Simulation summary

According to r2SCAN, BaRu2O6 in P-31m (at 300 K) has a single-grain lattice thermal conductivity κl (a axis, 100 nm grain) of 6.3 W/(m·K), a grain-interior phonon thermal conductivity parallel to b at 100 nm grain size of 6.3 W/(m·K) and an intragrain lattice thermal conductivity along c for a grain size of 100 nm of 2.3 W/(m·K).